Relaxed structures from a DFT study of the reaction O-H* + AlMe3 → O-AlMe2* + CH4 (first ligand exchange) on chlorinated α-Al2O3(0001), with 5.1 terminal Cl and 5.1 bridging OH per nm²

They can include metastable forms, forms that only their symmetry keeps from distorting, and reference structures, such as a clean host or a free molecule. Many lattices were held, and may come from another functional. Learned potentials proposed many of the starting structures, and made any amorphous part.

A slab (57 Al, 3 C, 14 Cl, 23 H and 84 O atoms), relaxed in r2SCAN+rVV10 with the first 49 atoms held:
181
Lattice="12.5758 0 0 -6.2879 10.891 0 0 0 30" pbc="T T F"
Cl 7.958 1.451 6
Cl 3.473 2.996 6
Cl -1.035 4.543 6
Cl 7.07 6.114 6
Cl 2.557 7.667 6
Cl -1.926 9.218 6
Cl 6.163 10.778 6
H 1.761 1.189 7.833
H 9.84 2.75 7.829
H 5.354 4.301 7.833
H 0.86 5.86 7.831
H -3.632 7.416 7.831
H 4.453 8.972 7.831
H -0.038 10.528 7.832
Al 7.937 1.525 8.087
Al 3.446 3.079 8.087
Al -1.046 4.635 8.087
Al 7.04 6.192 8.087
Al 2.547 7.748 8.087
Al -1.944 9.303 8.087
Al 6.141 10.86 8.087
O 1.212 1.088 8.631
O 9.296 2.645 8.631
O 4.805 4.2 8.631
O 0.312 5.756 8.629
O -4.177 7.312 8.631
O 3.905 8.868 8.629
O -0.585 10.424 8.63
O 10.987 0.624 8.8
O 3.785 1.535 8.829
O 6.496 2.179 8.801
O -0.706 3.09 8.828
O 2.005 3.735 8.8
O 7.377 4.646 8.828
O -2.487 5.291 8.801
O 2.886 6.202 8.827
O 5.598 6.847 8.8
O -1.605 7.758 8.828
O 1.106 8.403 8.801
O 6.479 9.314 8.828
O -3.385 9.959 8.801
O 1.988 10.87 8.827
Al 5.338 1.126 9.641
Al 0.847 2.682 9.64
Al 8.931 4.238 9.641
Al 4.44 5.794 9.639
Al -0.051 7.349 9.64
Al -4.543 8.906 9.64
Al 3.542 10.462 9.64
Al 2.734 0.52 9.984
Al 10.818 2.076 9.983
Al 6.327 3.632 9.984
Al 1.836 5.188 9.983
Al -2.656 6.744 9.983
Al 5.429 8.299 9.982
Al 0.937 9.856 9.983
O 4.308 0.08 10.878
O 6.745 0.547 10.91
O 9.609 0.964 10.921
O -0.183 1.635 10.877
O 2.253 2.103 10.909
O 5.119 2.52 10.922
O 7.901 3.191 10.878
O 10.337 3.658 10.909
O 0.627 4.076 10.921
O 3.41 4.747 10.877
O 5.846 5.215 10.908
O 8.711 5.632 10.921
O -1.082 6.303 10.877
O 1.355 6.77 10.909
O 4.22 7.188 10.92
O 7.002 7.859 10.877
O -3.137 8.326 10.909
O -0.271 8.743 10.922
O 2.511 9.415 10.877
O 4.948 9.882 10.909
O -4.763 10.299 10.921
Al 12.561 0.004 11.734
Al 8.07 1.56 11.736
Al 3.579 3.116 11.735
Al -0.913 4.671 11.734
Al 7.172 6.228 11.733
Al 2.68 7.783 11.734
Al -1.811 9.338 11.734
Al 5.406 1.031 12.24
Al 0.915 2.586 12.239
Al 8.999 4.143 12.24
Al 4.507 5.698 12.238
Al 0.016 7.254 12.239
Al -4.475 8.81 12.239
Al 3.609 10.366 12.238
O 8.359 0.07 13.055
O 11.222 0.488 13.065
O 1.085 0.955 13.097
O 3.866 1.626 13.054
O 6.732 2.044 13.067
O 9.169 2.51 13.099
O -0.624 3.182 13.051
O 2.24 3.6 13.065
O 4.677 4.067 13.097
O 7.458 4.737 13.051
O -2.25 5.156 13.062
O 0.187 5.622 13.097
O 2.968 6.294 13.051
O 5.832 6.712 13.064
O 8.271 7.179 13.095
O -1.523 7.85 13.052
O 1.342 8.269 13.064
O 3.779 8.735 13.098
O 6.56 9.405 13.052
O -3.149 9.824 13.064
O -0.712 10.29 13.098
Al 2.658 0.514 13.997
Al 10.744 2.07 13.996
Al 6.25 3.627 13.995
Al 1.76 5.182 13.994
Al -2.732 6.737 13.995
Al 5.353 8.293 13.996
Al 0.86 9.85 13.995
Al 8.137 1.467 14.332
Al 3.646 3.022 14.33
Al -0.844 4.576 14.328
Al 7.239 6.133 14.327
Al 2.748 7.688 14.328
Al -1.743 9.244 14.329
Al -6.234 10.8 14.328
O 5.199 2.609 15.148
O 0.709 4.164 15.15
O 8.79 5.721 15.141
O 4.3 7.277 15.149
O -0.19 8.83 15.148
O -4.683 10.388 15.148
O 6.982 0.412 15.178
O 9.689 1.052 15.157
O 2.489 1.97 15.178
O -2.002 3.523 15.172
O 6.082 5.082 15.174
O 1.591 6.636 15.173
O -2.9 8.192 15.174
O 5.184 9.748 15.177
O -0.317 1.502 15.338
O 3.279 4.615 15.344
O -1.215 6.166 15.342
O 6.872 7.725 15.344
O -2.11 10.836 15.345
O 7.773 3.059 15.352
O 2.379 9.278 15.351
Al 5.536 1.065 15.89
Al 1.043 2.618 15.891
Al 9.134 4.181 15.889
Al 4.639 5.732 15.89
Al 0.145 7.282 15.888
Al -4.343 8.843 15.89
Al 3.737 10.394 15.883
H 11.718 1.398 16.142
H 2.73 4.512 16.142
H -1.752 6.053 16.149
H 6.331 7.615 16.148
H 1.825 9.167 16.145
H -2.653 10.727 16.148
H 7.224 2.955 16.15
Cl 5.518 1.142 17.974
Cl 0.987 2.667 17.975
Cl 9.147 4.298 17.968
Cl 4.624 5.805 17.974
Cl 0.122 7.348 17.97
Cl -4.357 8.919 17.973
Cl 3.765 10.435 17.982
H 7.91 2.062 19.837
H 0.31 9.881 19.887
H 9.588 2.297 20.347
C 8.647 1.801 20.604
H 1.17 8.566 20.701
C 0.95 9.637 20.741
Al 2.544 10.762 20.847
H 4.356 8.948 21.099
H 5.113 10.547 21.062
C 4.244 9.988 21.424
H 8.293 2.265 21.535
H 0.331 9.799 21.634
H 4.313 9.978 22.52

A slab (57 Al, 3 C, 14 Cl, 23 H and 84 O atoms), relaxed in r2SCAN+rVV10 with the first 49 atoms held:
181
Lattice="12.5758 0 0 -6.2879 10.891 0 0 0 30" pbc="T T F"
Cl 7.958 1.451 6
Cl 3.473 2.996 6
Cl -1.035 4.543 6
Cl 7.07 6.114 6
Cl 2.557 7.667 6
Cl -1.926 9.218 6
Cl 6.163 10.778 6.001
H 1.761 1.189 7.833
H 9.84 2.75 7.829
H 5.354 4.301 7.833
H 0.86 5.86 7.831
H -3.632 7.416 7.831
H 4.453 8.972 7.831
H -0.038 10.528 7.832
Al 7.937 1.525 8.087
Al 3.446 3.079 8.087
Al -1.046 4.635 8.087
Al 7.04 6.192 8.087
Al 2.547 7.748 8.087
Al -1.944 9.303 8.087
Al 6.141 10.86 8.087
O 1.212 1.088 8.631
O 9.296 2.645 8.631
O 4.805 4.2 8.631
O 0.312 5.756 8.629
O -4.177 7.312 8.631
O 3.905 8.868 8.629
O -0.585 10.424 8.63
O 10.987 0.624 8.8
O 3.785 1.535 8.829
O 6.496 2.179 8.801
O -0.706 3.09 8.828
O 2.005 3.735 8.8
O 7.378 4.646 8.828
O -2.487 5.291 8.801
O 2.886 6.202 8.827
O 5.598 6.847 8.8
O -1.605 7.758 8.828
O 1.106 8.403 8.801
O 6.479 9.314 8.828
O -3.385 9.958 8.801
O 1.988 10.87 8.827
Al 5.338 1.126 9.641
Al 0.847 2.682 9.64
Al 8.931 4.238 9.641
Al 4.44 5.794 9.639
Al -0.051 7.35 9.64
Al -4.543 8.906 9.64
Al 3.542 10.462 9.64
Al 2.733 0.52 9.983
Al 10.818 2.076 9.983
Al 6.328 3.631 9.986
Al 1.837 5.187 9.984
Al -2.656 6.743 9.982
Al 5.428 8.299 9.982
Al 0.937 9.858 9.985
O 4.31 0.082 10.876
O 6.748 0.552 10.918
O 9.608 0.963 10.924
O -0.182 1.634 10.874
O 2.256 2.102 10.911
O 5.122 2.519 10.927
O 7.899 3.191 10.882
O 10.336 3.659 10.908
O 0.63 4.076 10.918
O 3.412 4.744 10.881
O 5.845 5.213 10.91
O 8.71 5.63 10.921
O -1.081 6.303 10.875
O 1.356 6.771 10.908
O 4.219 7.187 10.918
O 7.001 7.858 10.875
O -3.138 8.324 10.903
O -0.272 8.745 10.92
O 2.509 9.418 10.879
O 4.945 9.882 10.907
O -4.765 10.299 10.918
Al 12.56 0.003 11.731
Al 8.074 1.564 11.748
Al 3.582 3.112 11.741
Al -0.911 4.67 11.731
Al 7.171 6.227 11.732
Al 2.681 7.784 11.731
Al -1.814 9.34 11.724
Al 5.411 1.034 12.243
Al 0.92 2.586 12.236
Al 8.997 4.147 12.243
Al 4.509 5.691 12.242
Al 0.016 7.254 12.238
Al -4.478 8.806 12.234
Al 3.603 10.368 12.24
O -0.617 3.184 13.038
O 2.969 6.293 13.048
O 6.558 9.406 13.05
O -3.152 9.819 13.045
O 8.355 0.077 13.072
O 11.223 0.488 13.06
O 1.087 0.953 13.095
O 3.872 1.631 13.056
O 6.728 2.047 13.099
O 9.167 2.509 13.092
O 2.246 3.599 13.065
O 4.684 4.061 13.119
O 7.451 4.735 13.054
O -2.249 5.16 13.064
O 0.192 5.622 13.09
O 5.828 6.712 13.062
O 8.267 7.179 13.09
O -1.525 7.844 13.05
O 1.341 8.27 13.064
O 3.777 8.738 13.095
O -0.705 10.293 13.096
Al 2.66 0.509 13.986
Al 10.747 2.07 13.977
Al 6.258 3.628 14.031
Al 1.762 5.183 13.989
Al -2.737 6.736 14.007
Al 5.35 8.297 13.992
Al 0.863 9.854 14.006
Al 3.647 3.019 14.34
Al -0.832 4.581 14.321
Al 7.226 6.136 14.319
Al 2.742 7.691 14.322
Al -1.748 9.236 14.307
Al -6.234 10.8 14.328
Al 8.142 1.488 14.357
O -1.99 3.51 15.136
O 0.717 4.161 15.144
O 8.769 5.731 15.129
O 4.293 7.285 15.142
O -0.201 8.838 15.144
O -4.683 10.383 15.147
O 6.988 0.428 15.222
O 9.699 1.054 15.152
O 2.489 1.965 15.178
O 5.192 2.599 15.206
O 6.073 5.088 15.187
O 1.587 6.636 15.165
O -2.903 8.198 15.171
O 5.181 9.751 15.177
O -0.311 1.499 15.336
O 6.86 7.728 15.331
O 2.372 9.278 15.347
O -2.138 10.839 15.263
O 7.821 3.093 15.387
O 3.28 4.615 15.356
O -1.203 6.152 15.369
Al 5.506 1.025 15.886
Al 1.043 2.615 15.887
Al 9.193 4.223 15.884
Al 4.628 5.748 15.89
Al 0.143 7.29 15.885
Al -4.351 8.834 15.886
Al 3.734 10.396 15.886
H 11.703 1.402 16.126
H 2.71 4.523 16.141
H 6.32 7.625 16.136
H -2.673 10.725 16.072
H 7.308 3 16.238
H -1.679 5.938 16.211
H 1.847 9.142 16.159
H 6.092 3.274 17.452
Cl -2.715 4.743 17.83
Cl 5.082 0.512 17.94
H 7.606 2.329 17.91
Cl 1.016 2.681 17.973
Cl 4.6 5.885 17.975
Cl 0.269 7.464 17.964
Cl -4.43 8.865 17.973
Cl 3.676 10.484 17.975
C 6.86 3.081 18.213
H 7.364 4.022 18.435
H 3.588 3.342 19.428
Al 5.892 2.225 19.728
H 7.609 0.382 20.268
C 4.175 2.967 20.272
H 3.559 2.23 20.798
C 6.944 1.028 20.85
H 4.31 3.812 20.958
H 6.322 0.382 21.477
H 7.586 1.602 21.532

A slab (57 Al, 2 C, 14 Cl, 19 H and 84 O atoms), relaxed in r2SCAN+rVV10 with the first 49 atoms held:
176
Lattice="12.5758 0 0 -6.2879 10.891 0 0 0 30" pbc="T T F"
Cl 7.958 1.451 6
Cl 3.473 2.996 6
Cl -1.035 4.543 6
Cl 7.07 6.114 6
Cl 2.557 7.667 6
Cl -1.926 9.218 6
Cl 6.163 10.778 6
H 1.761 1.189 7.833
H 9.84 2.75 7.829
H 5.354 4.301 7.833
H 0.86 5.86 7.831
H -3.632 7.416 7.831
H 4.453 8.972 7.831
H -0.038 10.528 7.832
Al 7.937 1.525 8.087
Al 3.446 3.079 8.087
Al -1.046 4.635 8.087
Al 7.04 6.192 8.087
Al 2.547 7.748 8.087
Al -1.944 9.303 8.087
Al 6.141 10.86 8.087
O 1.212 1.088 8.631
O 9.296 2.645 8.631
O 4.805 4.2 8.631
O 0.312 5.756 8.629
O -4.177 7.312 8.631
O 3.905 8.868 8.629
O -0.585 10.424 8.63
O 10.987 0.624 8.8
O 3.785 1.535 8.829
O 6.496 2.179 8.801
O -0.706 3.09 8.828
O 2.005 3.735 8.8
O 7.377 4.646 8.828
O -2.487 5.291 8.801
O 2.886 6.202 8.827
O 5.598 6.847 8.8
O -1.605 7.758 8.828
O 1.106 8.403 8.801
O 6.479 9.314 8.828
O -3.385 9.959 8.801
O 1.988 10.87 8.827
Al 5.338 1.126 9.641
Al 0.847 2.682 9.64
Al 8.931 4.238 9.641
Al 4.44 5.794 9.639
Al -0.051 7.349 9.64
Al -4.543 8.906 9.64
Al 3.542 10.462 9.64
Al 2.735 0.521 9.986
Al 10.818 2.076 9.981
Al 6.324 3.634 9.985
Al 1.836 5.188 9.983
Al -2.66 6.742 9.981
Al 5.428 8.298 9.982
Al 0.939 9.857 9.986
O 4.318 0.074 10.888
O 6.745 0.549 10.922
O 9.606 0.963 10.918
O -0.183 1.634 10.871
O 2.251 2.105 10.902
O 5.124 2.519 10.923
O 7.892 3.193 10.881
O 10.331 3.659 10.901
O 0.622 4.078 10.915
O 3.407 4.748 10.877
O 5.842 5.215 10.906
O 8.706 5.633 10.919
O -1.086 6.31 10.882
O 1.354 6.773 10.911
O 4.219 7.185 10.916
O 7.007 7.857 10.872
O -3.127 8.319 10.915
O -0.272 8.744 10.93
O 2.503 9.416 10.885
O 4.947 9.884 10.9
O -4.756 10.298 10.916
Al 12.564 0.003 11.728
Al 8.074 1.571 11.74
Al 3.581 3.113 11.727
Al -0.92 4.666 11.724
Al 7.166 6.225 11.733
Al -1.809 9.333 11.735
Al 2.69 7.775 11.75
Al 0.91 2.586 12.234
Al 8.988 4.15 12.243
Al 4.498 5.697 12.244
Al 0.012 7.24 12.233
Al -4.47 8.81 12.234
Al 3.612 10.376 12.231
Al 5.409 1.031 12.258
O 8.343 0.102 13.048
O 3.852 1.635 13.02
O -0.631 3.175 13.042
O -2.256 5.165 13.047
O 6.567 9.41 13.028
O -3.13 9.824 13.05
O 11.219 0.495 13.054
O 1.086 0.951 13.081
O 6.719 2.027 13.116
O 9.16 2.516 13.08
O 2.231 3.609 13.055
O 4.674 4.07 13.098
O 7.444 4.743 13.054
O 0.187 5.619 13.089
O 2.964 6.312 13.064
O 5.83 6.717 13.056
O 8.277 7.189 13.099
O -1.482 7.871 13.113
O 1.314 8.254 13.08
O 3.768 8.733 13.063
O -0.658 10.285 13.159
Al 0.966 9.829 13.934
Al 2.662 0.526 13.977
Al 10.727 2.06 14.008
Al 6.235 3.631 14.043
Al 1.763 5.192 13.992
Al -2.732 6.746 14.008
Al 5.342 8.296 13.957
Al 8.111 1.511 14.347
Al 3.617 3.027 14.308
Al -0.858 4.564 14.3
Al 7.227 6.139 14.327
Al -1.747 9.294 14.345
Al -6.234 10.803 14.319
Al 2.733 7.764 14.39
O 9.643 1.053 15.121
O 5.136 2.599 15.135
O -2.017 3.524 15.147
O 0.685 4.175 15.146
O 8.778 5.736 15.138
O 5.17 9.727 15.106
O -4.678 10.384 15.137
O 2.454 1.98 15.152
O 6.057 5.104 15.186
O 1.589 6.642 15.185
O 4.293 7.298 15.15
O -2.884 8.224 15.197
O 4.153 0.03 15.253
O 7.761 3.089 15.327
O 3.256 4.619 15.337
O -1.249 6.161 15.289
O 6.868 7.732 15.331
O 2.31 9.366 15.286
O 6.957 0.426 15.355
O -0.33 1.475 15.358
O -0.18 8.871 15.381
Al 3.717 10.374 15.819
Al 1.008 2.618 15.877
Al 9.126 4.187 15.874
Al 4.607 5.747 15.89
Al 0.135 7.164 15.927
Al -4.358 8.841 15.887
H -2.737 10.768 15.999
Al 5.481 1.214 16.148
H 2.72 4.485 16.141
H -1.753 6.011 16.118
H 6.291 7.646 16.111
H 11.759 1.221 16.192
H 7.254 2.935 16.211
Al 0.661 9.979 16.643
Cl 10.77 0.076 17.739
H -1.537 9.675 17.658
C -1.1 10.685 17.682
H 4.282 0.428 17.8
Cl 6.38 2.491 17.766
Cl 9.367 4.434 17.936
Cl 1.189 2.729 17.961
Cl 4.492 5.873 17.975
Cl -0.203 6.881 17.973
Cl -4.419 8.901 17.978
H 2.472 8.854 18.174
C 1.64 9.558 18.26
H -0.619 10.83 18.649
H 2.027 10.481 18.703
H 0.931 9.135 18.975

A slab (57 Al, 2 C, 14 Cl, 19 H and 84 O atoms), relaxed in r2SCAN+rVV10 with the first 49 atoms held:
176
Lattice="12.5758 0 0 -6.2879 10.891 0 0 0 30" pbc="T T F"
Cl 7.958 1.451 6
Cl 3.473 2.996 6
Cl -1.035 4.543 6
Cl 7.07 6.114 6
Cl 2.557 7.667 6
Cl -1.926 9.218 6
Cl 6.163 10.778 6
H 1.761 1.189 7.833
H 9.84 2.75 7.829
H 5.354 4.301 7.833
H 0.86 5.86 7.831
H -3.632 7.416 7.831
H 4.453 8.972 7.831
H -0.038 10.528 7.832
Al 7.937 1.525 8.087
Al 3.446 3.079 8.087
Al -1.046 4.635 8.087
Al 7.04 6.192 8.087
Al 2.547 7.748 8.087
Al -1.944 9.303 8.087
Al 6.141 10.86 8.087
O 1.212 1.088 8.631
O 9.296 2.645 8.631
O 4.805 4.2 8.631
O 0.312 5.756 8.629
O -4.177 7.312 8.631
O 3.905 8.868 8.629
O -0.585 10.424 8.63
O 10.987 0.624 8.8
O 3.785 1.535 8.829
O 6.496 2.179 8.801
O -0.706 3.09 8.828
O 2.005 3.735 8.8
O 7.377 4.646 8.828
O -2.487 5.291 8.801
O 2.886 6.202 8.827
O 5.598 6.847 8.8
O -1.605 7.758 8.828
O 1.106 8.403 8.801
O 6.479 9.314 8.828
O -3.385 9.959 8.801
O 1.988 10.87 8.827
Al 5.338 1.126 9.641
Al 0.847 2.682 9.64
Al 8.931 4.238 9.641
Al 4.44 5.794 9.639
Al -0.051 7.349 9.64
Al -4.543 8.906 9.64
Al 3.542 10.462 9.64
Al 2.737 0.518 9.988
Al 10.815 2.075 9.985
Al 6.33 3.632 9.988
Al 1.834 5.187 9.975
Al -2.658 6.744 9.978
Al 5.427 8.302 9.978
Al 0.937 9.86 9.99
O 4.321 0.077 10.892
O 6.752 0.555 10.94
O 9.599 0.959 10.943
O -0.187 1.634 10.876
O 2.255 2.101 10.907
O 5.131 2.516 10.933
O 7.893 3.187 10.897
O 10.33 3.654 10.907
O 0.624 4.071 10.915
O 3.41 4.745 10.865
O 5.848 5.218 10.901
O 8.71 5.632 10.914
O -1.086 6.303 10.872
O 1.352 6.764 10.889
O 4.22 7.186 10.904
O 7.002 7.865 10.868
O -3.136 8.328 10.903
O -0.277 8.752 10.918
O 2.503 9.424 10.887
O 4.944 9.889 10.898
O -4.761 10.302 10.92
Al 12.553 0.002 11.727
Al 3.584 3.118 11.721
Al -0.917 4.665 11.73
Al 7.175 6.236 11.719
Al 2.683 7.771 11.728
Al -1.813 9.327 11.736
Al 8.073 1.566 11.784
Al 0.909 2.591 12.232
Al 8.997 4.149 12.247
Al 4.509 5.708 12.225
Al 0.009 7.237 12.219
Al -4.468 8.821 12.233
Al 3.587 10.369 12.245
Al 5.418 1.022 12.268
O -0.63 3.182 13.045
O 2.239 3.609 13.048
O 7.449 4.745 13.041
O 2.981 6.302 13.036
O 5.839 6.722 13.045
O -1.51 7.872 13.047
O 1.332 8.226 13.01
O 3.805 8.722 13.042
O 6.566 9.418 13.04
O 8.315 0.095 13.135
O 11.205 0.487 13.071
O 1.08 0.96 13.087
O 3.869 1.636 13.055
O 9.153 2.517 13.12
O 4.675 4.082 13.079
O -2.249 5.163 13.051
O 0.189 5.612 13.069
O 8.279 7.195 13.075
O -3.128 9.839 13.054
O 6.721 2.03 13.176
O -0.648 10.321 13.194
Al 2.655 0.525 13.98
Al 10.733 2.077 13.999
Al 6.238 3.674 14.001
Al 1.762 5.204 13.968
Al -2.715 6.756 13.999
Al 5.357 8.296 13.963
Al 0.94 9.701 14.019
Al 3.612 3.06 14.301
Al -0.833 4.592 14.321
Al 7.238 6.161 14.301
Al 2.756 7.725 14.341
Al -1.72 9.261 14.346
Al -6.236 10.807 14.321
Al 8.108 1.507 14.43
O 5.168 2.698 15.136
O 0.719 4.165 15.134
O 8.778 5.756 15.092
O 1.603 6.632 15.13
O 4.315 7.296 15.144
O -4.682 10.4 15.139
O 9.68 1.055 15.184
O 2.484 1.984 15.165
O -1.991 3.531 15.167
O 6.081 5.12 15.166
O -2.901 8.22 15.167
O -0.203 8.839 15.206
O 2.33 9.288 15.161
O 5.196 9.742 15.172
O -0.327 1.501 15.319
O 3.268 4.641 15.328
O -1.204 6.193 15.299
O 6.876 7.744 15.32
O -2.126 10.853 15.334
O 7.835 3.141 15.421
O 7.008 0.64 15.737
Al 3.639 10.283 15.695
Al 1.029 2.62 15.881
Al 9.199 4.281 15.895
Al 4.628 5.747 15.88
Al 0.203 7.284 15.913
Al -4.347 8.852 15.877
Al 5.324 1.215 15.971
H 11.694 1.37 16.108
H 2.679 4.568 16.101
H 6.312 7.637 16.107
H -2.699 10.743 16.118
H 7.343 2.943 16.24
H -1.662 6.02 16.157
Al 7.535 0.383 17.584
Cl 9.662 4.935 17.846
Cl 4.603 1.451 17.935
Cl 0.181 6.729 17.934
Cl 3.487 10.416 17.857
Cl 0.912 2.62 17.968
Cl 4.614 5.787 17.972
Cl -4.394 8.93 17.967
H 7.217 2.995 18.133
H -0.613 9.499 18.116
H 8.914 2.488 18.225
C 7.884 2.147 18.338
C 0.28 9.925 18.575
H 0.912 9.093 18.886
H 7.747 1.985 19.417
H -0.063 10.435 19.484
